Computed values

At the HSE06 on r2SCAN geometries level, an O atom (neighbours Ga at 1.86 Å (which has 4 O), Ga at 1.99 Å (5 O), In at 2.23 Å (5 O), In at 2.28 Å (5 O); 2.23 Å from the defect) at an O vacancy holding one H (charge -1; as H on metal; the missing O was bonded to 3 In; nearest metals In at 1.6 Å, In at 2.1 Å, In at 2.2 Å, Ga at 2.9 Å and Ga at 3.5 Å) in amorphous InGaZnO4 generated with a cooling rate of 3 K/ps (remark: such values missed their lab check; a learned potential made the glass; metals trap two of the electrons, and in HSE06 such forms are almost never as stable as charge +1) shows a C_Q(¹⁷O) of -3.12 MHz and an electric-field-gradient (EFG) asymmetry η of 0.62.